crystal  symmetry  system  functional  longest B bond length in the first coordination shell [Å]  perpendicular strain ε$_{⊥}$ along the (100) normal [%]
FeCo$_{2}$NiB$_{2}$  Fmm2  (100) in-plane biaxial strain of -3%  DFT (PBEsol)  2.155  3.596